TiSr$_{2}$GeO$_{6}$ in P4/mmm by r²SCAN+rVV10 => mass per unit volume 5.71 g/cm3, decomposition energy (negative if stable) 22 meV/atom, E$_{coh}$ 6.04 eV/atom
BiB$_{2}$AsO$_{6}$ in P1 by DFT-r2SCAN => mass per unit volume 5.14 g/cm3, decomposition energy (negative if stable) 47 meV/atom, E$_{coh}$ 5.38 eV/atom
TiCoGa4Ge in P4/mmm by DFT-r2SCAN => mass per unit volume 7.16 g/cm3, E$_{coh}$ 3.74 eV/atom, Fermi-level density of states 0.433 per eV per atom
BeLi$_{2}$O$_{2}$ in Ibam by DFT-r2SCAN => mass per unit volume 2.35 g/cm3, decomposition energy (negative if stable) 16 meV/atom, E$_{coh}$ 4.90 eV/atom
InMn$_{2}$AgTe$_{4}$ in I-42m by r²SCAN+rVV10 => mass per unit volume 5.46 g/cm3, decomposition energy (negative if stable) 14 meV/atom, E$_{coh}$ 3.28 eV/atom
Nb2WSi2 in P4/mbm by DFT-r2SCAN => mass per unit volume 9.26 g/cm3, decomposition energy (negative if stable) 26 meV/atom, E$_{coh}$ 6.56 eV/atom, Fermi-level density of states 0.51 per eV per atom
W$_{2}$SnHfY$_{2}$O$_{12}$ in P2 by DFT-r2SCAN => mass per unit volume 7.77 g/cm3, decomposition energy (negative if stable) 68 meV/atom, E$_{coh}$ 6.68 eV/atom
SnAu$_{2}$Cs$_{2}$S$_{4}$ in Fddd by r²SCAN+rVV10 => mass per unit volume 5.66 g/cm3, decomposition energy (negative if stable) -35 meV/atom, E$_{coh}$ 3.61 eV/atom
Cu5Zn8 in I-43m by DFT-r2SCAN => mass per unit volume 8.37 g/cm3, decomposition energy (negative if stable) -13 meV/atom, E$_{coh}$ 2.53 eV/atom, Fermi-level density of states 0.15 per eV per atom
Hf3GeB4 in P-6m2 by DFT-r2SCAN => mass per unit volume 11.19 g/cm3, decomposition energy (negative if stable) 45 meV/atom, E$_{coh}$ 6.90 eV/atom, Fermi-level density of states 0.17 per eV per atom
scheelite WSrO$_{4}$ in I4$_{1}$/a by r²SCAN+rVV10 => mass per unit volume 6.44 g/cm3, decomposition energy (negative if stable) -106 meV/atom, E$_{coh}$ 6.55 eV/atom; vs experimental value: density 6.354 g/cm³ (scheelite)
ZrIn$_{7}$Lu$_{27}$N$_{35}$ in R3 by DFT-r2SCAN => mass per unit volume 11.05 g/cm3, decomposition energy (negative if stable) 41 meV/atom
Ge$_{3}$AsTe$_{4}$ in R-3m by r²SCAN+D4 => mass per unit volume 5.89 g/cm3, decomposition energy (negative if stable) 84 meV/atom, Fermi-level density of states 0.32 per eV per atom
pyrochlore Zr$_{2}$Nd$_{2}$O$_{7}$ by DFT-r2SCAN => mass per unit volume 6.30 g/cm3, decomposition energy (negative if stable) -27 meV/atom; vs experimental value: density 6.34 g/cm³
MoNb$_{4}$Te$_{4}$ in I4/m by r²SCAN+rVV10 => mass per unit volume 7.72 g/cm3, decomposition energy (negative if stable) 14 meV/atom, E$_{coh}$ 5.24 eV/atom
VGaNa$_{4}$N$_{4}$ in P2$_{1}$2$_{1}$2 by DFT-r2SCAN => mass per unit volume 3.30 g/cm3, decomposition energy (negative if stable) 4 meV/atom, E$_{coh}$ 3.64 eV/atom
TiLuGd$_{2}$O$_{5}$N in Cmc2$_{1}$ by DFT-r2SCAN => mass per unit volume 7.67 g/cm3, E$_{coh}$ 6.95 eV/atom
RhPt$_{2}$PdSe$_{4}$I$_{2}$F$_{2}$ in P1 by rev-vdW-DF2 => mass per unit volume 6.92 g/cm3, decomposition energy (negative if stable) 71 meV/atom, Fermi-level density of states 0.25 per eV per atom
GdIn7Se19S in P21 by DFT-r2SCAN => mass per unit volume 4.85 g/cm3, decomposition energy (negative if stable) 75 meV/atom, E$_{coh}$ 3.13 eV/atom
Zr3Si3TeSe2 in Pmmn by r²SCAN+rVV10 => mass per unit volume 5.95 g/cm3, decomposition energy (negative if stable) 8 meV/atom, E$_{coh}$ 5.58 eV/atom, Fermi-level density of states 0.12 per eV per atom
LiSr3AlSb2Se2 in P2/m by DFT-r2SCAN => mass per unit volume 4.40 g/cm3, decomposition energy (negative if stable) 8 meV/atom, E$_{coh}$ 3.80 eV/atom
Ba2RuGe3 in P-62m by DFT-r2SCAN => mass per unit volume 5.73 g/cm3, decomposition energy (negative if stable) 255 meV/atom, E$_{coh}$ 4.04 eV/atom, Fermi-level density of states 0.68 per eV per atom
Tl$_{2}$Si$_{2}$O$_{7}$ in C2/m by r²SCAN+rVV10 => mass per unit volume 6.86 g/cm3, decomposition energy (negative if stable) 11 meV/atom, E$_{coh}$ 5.16 eV/atom
Zn$_{5}$HgO$_{6}$ in P31m by r²SCAN+rVV10 => mass per unit volume 6.91 g/cm3, decomposition energy (negative if stable) 41 meV/atom, E$_{coh}$ 3.61 eV/atom
Sn$_{2}$Se$_{3}$ in R-3m by r²SCAN+rVV10 => mass per unit volume 5.84 g/cm3, decomposition energy (negative if stable) 30 meV/atom, E$_{coh}$ 3.43 eV/atom, Fermi-level density of states 0.16 per eV per atom
NbKO$_{2}$ in P-6m2 by r²SCAN+rVV10 => mass per unit volume 5.45 g/cm3, decomposition energy (negative if stable) -9 meV/atom, E$_{coh}$ 5.74 eV/atom
KNiH$_{9}$C$_{2}$O$_{10}$ in P-1 by r²SCAN+U => mass per unit volume 2.35 g/cm3, decomposition energy (negative if stable) 0 meV/atom
Cd2SiO4 in Fddd by DFT-r2SCAN => mass per unit volume 6.01 g/cm3, decomposition energy (negative if stable) -13 meV/atom, E$_{coh}$ 4.65 eV/atom
NiFeAs$_{2}$ in Pmc2$_{1}$, no spin by DFT-r2SCAN => mass per unit volume 8.18 g/cm3, E$_{coh}$ 3.88 eV/atom, Fermi-level density of states 0.607 per eV per atom
Y7CdGa16 in Amm2 by DFT-r2SCAN => mass per unit volume 6.13 g/cm3, decomposition energy (negative if stable) 45 meV/atom, E$_{coh}$ 3.77 eV/atom, Fermi-level density of states 0.31 per eV per atom
Nb$_{12}$As$_{4}$O in I-42m, no spin by DFT-r2SCAN => mass per unit volume 8.43 g/cm3, E$_{coh}$ 5.89 eV/atom, Fermi-level density of states 0.341 per eV per atom
Mg7Be8Al2Si15P32 in P-4 by LAK => mass per unit volume 2.34 g/cm3, decomposition energy (negative if stable) 58 meV/atom